α-cristobalite SiO2(101) with 4.9 Si-CH3 per nm², etch step (*O)3Si(CH3) + HF(g) + NH3(g) → (*O)2SiF(CH3) + *OH + NH3(g) (HF breaking the Si-O back bond, with NH3 as the proton's relay), 1.63 nm² cell; rev-vdW-DF2//r2SCAN+rVV10 (remark: not checked against measurements); coadsorption energy E_coads of both reactant molecules (negative = bound) -0.97 eV; ΔE_rxn with reactants and products at infinite separation 0.08 eV; net energy change from separated reactants to separated products at the best site located -0.42 eV; energy of the adsorbed products relative to the separated reactants -0.09 eV
β-Si3N4(0001) with 6.0 NH2 and 6.0 NH per nm², etch step (*N)2(*NH)SiF + HF(g) + iPrOH(g) → (*N)2SiF2···*NH2 + CH3(CH(CH3)(OH))(g) (HF adding across the Si-N back bond (to *NH), with iPrOH as the proton's relay), 1.50 nm² cell; ωB97M-V//r2SCAN+rVV10 (remark: not checked against measurements); coadsorption energy of the two molecules before reaction (negative = bound) -1.29 eV; ΔE (separated reactants → separated products) 0.22 eV; reaction energy before product desorption, relative to the separated reactants -0.50 eV; energy to desorb the gaseous product 0.72 eV